Simulation summary

monoclinic MgP2O6 (magnesium metaphosphate) in C2/c, point defect S_O, on the 8f position with (x, y, z) = (0.08, 0.11, 0.15) by DD-RSH-CAM => trap level Et − Ev (+/0) 2.45 eV, trap depth Ec − Et (+/0) 8.24 eV
rhombohedral TlSmSe2 (0001) in R-3m, outermost layer half a plane of Tl, subsurface Se by r²SCAN+rVV10 => change in distance of the outermost Tl atoms from the slab midplane on relaxation -0.38 angstrom